First-principles data

Sc4Au3In (C2/m)
functional: PBEsol
volume: 19.6 Å³/atom

NiAu8 (I4/mmm, #139)
functional: EAM (force field)
volume: 16.4 Å³/atom

Zr2N2Se (P63/mmc, #194)
functional: PBEsol
volume: 14.9 Å³/atom

K2AuBr5 (I4mm)
functional: HSE06
volume: 34.6 Å³/atom

VMoNi14 (Imm2)
functional: HSE03
volume: 10.8 Å³/atom

MgHg2SeTe2 (Cm, #8)
functional: HSE06
volume: 32.6 Å³/atom

MgSc5Se6 (C2/m, #12)
functional: PBEsol
volume: 19.7 Å³/atom

Al2InGaTeSe3 (Pm, #6)
functional: rev-vdW-DF2
volume: 27.5 Å³/atom

Sr2PtAuAl12 (I4/mmm)
functional: PBEsol+SOC
volume: 19.9 Å³/atom

InGaAsSb (P3m1, #156)
functional: SevenNet-l3i5 (machine-learned potential)
volume: 29.7 Å³/atom

Ti3NbCo4Cu2 (Amm2, #38)
functional: PET-OMat-S (machine-learned potential)
volume: 13.5 Å³/atom

In4SeS (Pm, #6)
functional: HSE06
volume: 26.0 Å³/atom

Li2TlAsSe3S (Cm, #8)
functional: HSE06
volume: 25.1 Å³/atom

AgHgSCl (Pmma)
functional: AM05
volume: 25.6 Å³/atom

ZnCd7S2Se4Te2 (Imm2)
functional: Stillinger-Weber (force field)
volume: 27.7 Å³/atom

RhCo (P-3m1, #164)
functional: r2SCAN
volume: 12.5 Å³/atom

Zr3C2 (Immm)
functional: PET-OMat-S (machine-learned potential)
volume: 15.7 Å³/atom

Ti2SnS6 (P-31m)
functional: LDA
volume: 18.8 Å³/atom

NiV2Se6 (C2/m, #12)
functional: r²SCAN+D3(BJ)
volume: 19.6 Å³/atom

Ir4Sn3Pb (Imm2)
functional: r2SCAN
volume: 19.9 Å³/atom

Ta5Nb3Co (Imm2)
functional: PET-OMat-S (machine-learned potential)
volume: 17.4 Å³/atom

LuBiO3 (R3c)
functional: PBEsol
volume: 14.9 Å³/atom

W2Co3Pt4 (C2/m, #12)
functional: PET-OMat-S (machine-learned potential)
volume: 14.0 Å³/atom

Ba3Sr5Mg (Imm2, #44)
functional: PBEsol
volume: 49.7 Å³/atom